DFT results

According to DFT-HSE06, La on Hf's site in monoclinic HfO2 (space group P21/c) (in its lowest form at each charge) (remark: the supercell may bias an open shell's anisotropy; not checked against measurements) has a (0/-1) charge transition level above the VBM at -1.5% hydrostatic volume change of 0.765 eV, a (0/-1) charge transition level above the VBM at +1.5% hydrostatic volume change of 0.750 eV, a (0/-1) charge transition level above the VBM at -2% biaxial strain in the (001) plane of 0.856 eV, a (0/-1) charge transition level above the VBM at +2% biaxial strain in the (001) plane of 0.661 eV, an ε(0/-1) − E_VBM under [100] uniaxial stress at -1% strain of 0.818 eV and an ε(0/-1) − E_VBM under [100] uniaxial stress at +1% strain of 0.677 eV.
According to RPBE//r2SCAN+rVV10, the etch step *AlI + *I → AlI2(g) (the Al is an adatom, and takes I from the terrace) on Al(111) with 0.9 I/nm² on the terrace (1.10 nm² cell) (remark: not checked against measurements; the open-shell product is less sure) has an overall reaction energy to the desorbed products of 1.41 eV and a desorption energy of the gaseous reaction product of 1.63 eV.
At the ωB97X-D3(BJ) level, the reactant-complex minimum on the gas-phase potential energy surface for CH3CH2OH + Si(NH2)4 → NH3 + Si(NH2)3(OCH2CH3) (singlet; second reactant: a molecular model of an amino group; surface modeled: silicon nitride) shows a H-O bond length (bond that breaks during the reaction) of 0.98 Å, a Mayer bond order of the H–O bond broken in the reaction of 0.94, a Si-N bond length (bond that breaks during the reaction) of 1.74 Å, a Mayer bond order of the Si–N bond broken in the reaction of 1.08, a r(H–N) for the bond made in the reaction of 2.00 Å and a H-N MBO (bond formed on reaction) of 0.07.
At the DFT-r2SCAN level, fluorine in an interstitial position adjacent to a chlorine dopant on an oxygen site (F(i)–Cl(O)) in monoclinic ZrO2 (space group P2_1/c) (charge 0, on the O site with 3 Zr at 2.05 to 2.16 Å) (remark: such values missed their lab check, which had only other elements) shows a Zr 3d binding energy shift relative to defect-free bulk in the initial-state approximation (single atom 4.7 Å from the defect centre) of 0.19 eV.
According to r2SCAN+rVV10//rev-vdW-DF2, the reaction WOCl2* → WCl2* + O* on W(110) (remark: this method puts whole depositions too far uphill) has a reaction energy with each species adsorbed separately of -0.95 eV.
At the r2SCAN+rVV10 with spin–orbit coupling level, free-standing 1T-HfS2 monolayer with Cu at the Hf site (remark: such values missed their lab check) shows a (+/0) donor level above the valence band of 0.01 eV, a (+/0) donor level below the conduction band of 1.55 eV, a Fermi-level position of the +1/0 charge-state transition, with the vacuum level as zero of -6.63 eV, a (0/-) acceptor level above the valence band of 0.24 eV, a (0/-) acceptor level below the conduction band of 1.32 eV and a Fermi-level position of the 0/-1 charge-state transition, with the vacuum level as zero of -6.40 eV.
At the DFT-r2SCAN level, an O atom (neighbours In at 2.09 Å (which has 6 O), In at 2.12 Å (4 O), In at 2.16 Å (5 O); 3.0 Å from the defect) at an O vacancy (charge +1; the missing O was bonded to 2 In and 1 Ga; nearest metals Ga at 1.8 Å, In at 2.1 Å, In at 2.4 Å, In at 2.8 Å and Ga at 3.4 Å) in a-InGaZnO (In:Ga:Zn = 2:1:1) (remark: a learned potential made the glass; this form is never the stable one in HSE06) shows a spin-up minus spin-down s-electron count in the atomic PAW sphere of 0.005 electrons and a p component of the local spin magnetization in the PAW sphere of 0.059 electrons.
At the ωB97M-V//ωB97X-D3(BJ) level, gaseous TeEt2 (name: diethyltellurium) (remark: not checked against measurements; the ion is at best metastable) shows an adiabatic electron affinity EA_ad (anion fragments into a weakly bound complex) of -0.28 eV and a VDE (anion optimizes to a loose complex of fragments) of 1.80 eV.